Calculated properties

1. hexagonal LaH3O3 (P6_3/m), neutral La vacancy, 28-site supercell: r2SCAN net spin moment of the cell 3 μB, largest spin moment on one atom 0.187 μB
2. In4Al2PAs5 (P3m1), neutral antisite Al on the As sublattice (site 5 of 5), 36-site supercell: SCAN0 (remark: doubtful: the moment doesn't fit the electron count, so bands are partly filled on this k-mesh) net spin moment of the cell 1 μB, largest spin moment on one atom 0.092 μB